First-principles data

Within B2GP-PLYP-D3(BJ)//ωB97X-D3(BJ), gaseous SnMe(vinyl) (name: methyl(vinyl)tin) (remark: not checked against measurements) is found to have a vertical ionization energy of 8.05 eV, an adiabatic ionization energy of 7.69 eV, a vertical electron affinity of 0.70 eV, an EA_adiab of 0.84 eV and an E(neutral) − E(anion) at the anion's equilibrium geometry of 0.87 eV.